Computed values

- ordered GeS₀.₅Te₀.₅ [Cm], +1% biaxial strain in the (001) plane, other dimensions held: LDA calculated Eg 0.4 eV
- SnGe₂Pb₂ [Cm]: GGA-PBEsol lowest zone-center optical phonon frequency (negative if imaginary) 12.79 cm-1
- Fe₃Ge (iron germanide) [Pm3̄n]: r²SCAN calculated Eg 0.0 eV
- NiGa₂Se₄ (nickel gallium selenide) [P4̄2m]: r²SCAN (remark: doubtful: the run may have ended in a false, metastable or unconverged electronic or spin state; without LO-TO splitting) top zone-centre optical mode 273 cm-1
- rutile tin dioxide [P4₂/mnm], -1% biaxial strain in the (110) plane: GLLB-SC calculated Eg 3.3 eV; vs measured: unstrained SnO2 (tetragonal, P42/mnm): band gap 3.6 eV
- Al₄PN₃ [P4̄3m]: LDA cell volume per atom 12 Å3/atom
- In2Ga3P3Te3 [Pmm2]: r²SCAN cell volume per atom 27 Å3/atom
- Cu2ZnSiSSe3 [Cm], -0.8% biaxial strain in the (001) plane: r²SCAN cell volume per atom 20 Å3/atom